The (110) facet of Hf4NbC2N3 (space group No. 107) (thickness t = 6.8 Å) was studied in DFT-PBEsol, where its density of states within about 0.2 eV of the Fermi energy equals 0.278 states/eV per atom.

The (010) facet of Mg2Ag3In (space group No. 65) (thickness t = 6.9 Å) was studied in DFT-HSE06, where its density of states within about 0.2 eV of the Fermi energy equals 0.305 states/eV per atom.

Within DFT-HSE06, the (110) facet of B2 thorium monoantimonide (thickness t = 10.8 Å) is found to have a density of states within about 0.2 eV of the Fermi energy of 0.671 states/eV per atom.

The (11-20) facet of Cs2TcF6 (space group No. 164) (thickness t = 12.4 Å) was studied in DFT-HSE06 (remark: doubtful: the average over energy may be far from the value at the Fermi level itself, and can even change the other way), where its density of states within about 0.2 eV of the Fermi energy equals 0.605 states/eV per atom.

The (100) facet of Ca2Rh2Zn (space group No. 15) (thickness t = 14.1 Å) was studied in DFT-HSE06, where its density of states within about 0.2 eV of the Fermi energy equals 0.299 states/eV per atom.

The (001) surface of VCr2Pt8 (space group Immm) (11.5 Å film) was studied in DFT-HSE06, where its density of states within about 0.2 eV of the Fermi energy equals 0.398 states/eV per atom, its spin polarization near EF equals 14.15 % and its maximum local spin moment equals 3.674 μ_B.

The (010) surface of TiCo2NiSi2 (space group P21/m) (7.3 Å film) was studied in DFT-PBEsol, where its density of states within about 0.2 eV of the Fermi energy equals 0.764 states/eV per atom.

Within DFT-HSE06, the (110) facet of Zr5In3 (space group No. 69) (thickness t = 10.2 Å) is found to have a density of states within about 0.2 eV of the Fermi energy of 0.899 states/eV per atom.

thallium cobalt trichloride (space group No. 194) was studied in PBEsol+SOC, where its density of states within about 0.2 eV of the Fermi energy equals 0.846 states/eV per atom, its maximum local spin moment equals 2.448 μ_B and its highest atom-resolved orbital moment mL in absolute value equals 0.251 μ_B.

The (010) facet of Ti5CrN6 (space group No. 12) (thickness t = 8.9 Å) was studied in DFT-PBEsol (remark: not the ground state), where its density of states within about 0.2 eV of the Fermi energy equals 0.482 states/eV per atom, its spin polarization near EF equals 21.54 % and its maximum local spin moment equals 1.639 μ_B.

The (100) facet of La2Au2Ga (space group No. 127) (thickness t = 11.8 Å) was studied in DFT-PBEsol, where its density of states within about 0.2 eV of the Fermi energy equals 0.867 states/eV per atom.

The (001) facet of FeB-type zirconium monogermanide (thickness t = 13.4 Å) was studied in DFT-HSE06, where its density of states within about 0.2 eV of the Fermi energy equals 0.400 states/eV per atom.